Computed values

Compound	Space group	Theory	Electron effective mass [m0]
RbFr4Br5	Immm	r2SCAN+rVV10	0.34
WMo3Zr2O16	P1	PBEsol	1.84